{"formula": "Pt8TaZr", "sg": "Cmmm", "xc": "MACE-MPA-0 (machine-learned potential)", "remark": "without LO-TO splitting", "highest Γ-point phonon frequency [cm^-1]": 206}
{"formula": "Pb3CdSSe3", "sg": "Amm2", "case": "Pm configuration", "xc": "LDA", "calculated bandgap energy [eV]": 0.17}
{"formula": "Sn2NiAuCu", "sg": "P3m1", "case": "lattice parameters set to CuAuAgSn2 values", "xc": "AM05", "calculated bandgap energy [eV]": 0.00}
{"formula": "Nb4CdCaO12", "sg": "C2/m", "case": "under uniaxial strain of -0.5% in the [010] direction", "xc": "PBEsol", "volume per atom [Å^3/atom]": 12.8}
{"formula": "NaCl-type YSe", "xc": "SOGGA11", "DOS near E_F (about ±0.2 eV) [states/eV per atom]": 0.493, "avg. Fermi velocity v_F [10⁵ m/s]": 8.602}
{"formula": "Fe2Hf", "sg": "Fd-3m", "case": "uudd state", "xc": "TM", "DOS near E_F (about ±0.2 eV) [states/eV per atom]": 1.185, "maximum spin magnetic moment on a single atom [μ_B]": 1.189, "energy relative to the FM-initialized state [meV per Fe atom]": 181.0}
{"formula": "CdMg7S6Se2", "sg": "P3m1", "xc": "HSE06", "electron effective mass m* [m0]": 0.27}
{"formula": "AlNaSi", "sg": "P4/nmm", "xc": "PET-OMat-S (machine-learned potential)", "remark": "without LO-TO splitting", "highest Γ-point phonon frequency [cm^-1]": 375}
{"formula": "PdCs2O2", "sg": "Immm", "xc": "r2SCAN", "volume per atom [Å^3/atom]": 20.5}
{"formula": "SnZr4Se10", "sg": "C2/m", "xc": "SCAN+rVV10", "remark": "doubtful: it includes the strain energy of another functional's geometry", "formation energy [eV atom⁻¹]": -1.27}
{"formula": "ZrS2O6", "sg": "P-3m1", "xc": "G0W0+BSE", "E_b^exc of the direct-exciton ground state [eV]": 0.997, "E_opt (first bright exciton) [eV]": 5.208, "real part of the complex refractive index at 589 nm with excitonic effects": 1.922}
{"formula": "HgSrBaGe", "sg": "F-43m", "case": "lattice parameters set to BaSrHgSn values", "xc": "PET-OMAD-S (machine-learned potential)", "modulus of rigidity (Hill average) [GPa]": 15.35, "modulus of elasticity (Hill average) [GPa]": 37.54, "elastic stiffness c11 [GPa]": 50.52, "elastic stiffness c12 [GPa]": 8.58, "elastic stiffness c44 [GPa]": 12.43, "VRH Poisson's ratio": 0.223}
{"formula": "V5Se2", "sg": "I4/mmm", "xc": "vdW-DF3-opt1", "formation energy [eV atom⁻¹]": -0.39}
{"formula": "YNaRbCsCl6", "sg": "F-43m", "case": "-0.8% (001) biaxial strain", "xc": "PBEsol", "theoretical density [g/cm3]": 3.059, "mean nearest-neighbour distance [Å]": 2.827, "minimum distance from Rb to its nearest neighbors [Å]": 3.721, "longest Rb bond length in the first coordination shell [Å]": 3.743, "strain perpendicular to the (001) plane [%]": 0.342}
{"formula": "Sn2AgNiU2", "sg": "P-6m2", "xc": "r2SCAN+SOC", "net spin moment [μ_B/atom]": 0.96}
{"formula": "ordered Hf0.25Zr0.75O2", "sg": "I-42m", "case": "+1.5% biaxial strain in (100), no Poisson relaxation", "xc": "HSE06", "calculated bandgap energy [eV]": 5.64}
{"formula": "Mg6Te5Se", "sg": "C2/m", "case": "-2.4% uniaxial strain along [010]", "xc": "PBEsol", "calculated min. direct gap [eV]": 0.665}
{"formula": "VCsCl6", "sg": "F-43m", "xc": "WC", "calculated min. direct gap [eV]": 0.914}
{"formula": "InYb3C", "sg": "Pm-3m", "xc": "WC", "DOS near E_F (about ±0.2 eV) [states/eV per atom]": 2.815}
{"formula": "Cu2AgBr4", "sg": "P-42m", "case": "P = 1 GPa", "xc": "r2SCAN", "unit-cell parameter a [Å]": 5.513, "length of lattice vector c [Å]": 5.986, "theoretical density [g/cm3]": 5.062, "mean nearest-neighbour distance [Å]": 2.440, "mean distance between the bromine site and the 3 closest atoms [Å]": 2.482}
{"formula": "MnUSr2O6", "sg": "Fm-3m", "xc": "SevenNet-l3i5 (machine-learned potential)", "modulus of rigidity (Hill average) [GPa]": 40.36, "modulus of elasticity (Hill average) [GPa]": 106.8, "elastic stiffness c11 [GPa]": 152.6, "elastic stiffness c12 [GPa]": 74.77, "elastic stiffness c44 [GPa]": 41.36, "VRH Poisson's ratio": 0.323}
{"formula": "ZrMoCN", "sg": "R3m", "xc": "LAK", "DOS near E_F (about ±0.2 eV) [states/eV per atom]": 0.369, "avg. Fermi velocity v_F [10⁵ m/s]": 4.999}
{"formula": "In3Ga5Sb5As3", "sg": "Pmm2", "case": "+1% biaxial strain in the (100) plane", "xc": "PET-MAD-S 1.6 (machine-learned potential)", "volume per atom [Å^3/atom]": 29.1}
{"formula": "Cu3Pd5", "sg": "P4/mmm", "xc": "LDA", "DOS near E_F (about ±0.2 eV) [states/eV per atom]": 1.142}